Simulation summary

compound  space group  system  method  remark  result
monoclinic Ir1 Ru1 Si4 Ti2  Pm, #6  -  PET-OMat-S (machine-learned potential)  without LO-TO splitting  maximum zone-center phonon frequency (no LO-TO splitting) 463 cm-1
rhombohedral Al6 Ga1 N7  R3m, #160  -  LDA  -  average electron effective mass 0.37 mₑ
tetragonal Al2 Au2 Pr1  P4/nmm, #129  -1.5% (110) biaxial strain  PBEsol  -  magnetic moment 0.46 μB per atom
monoclinic Cd3 S3 Se2 Zn2  Cm, #8  -  optB88-vdW  -  average electron effective mass 0.10 mₑ